Computed values

Compound & Symmetry & Method & Formation energy [eV per atom] \\
\hline
Zn2BVO6 & R3 & PBEsol & -2.0 \\